Simulation summary

r2SCAN meta-GGA gives cobalt on the hafnium site in baddeleyite-type hafnium dioxide (net spin 3 μB at charge +2 and 2 μB at charge +1, in a metastable form at charge +2) (remark: the same atoms are lower as another defect; the spin is unsure; one charge would lose its carrier to a band) a generalized coordinate change ΔQ, charge states +2/+1 of 2.25 amu^½ Å and a maximum atomic displacement between charge states +2 and +1 of 0.13 Å.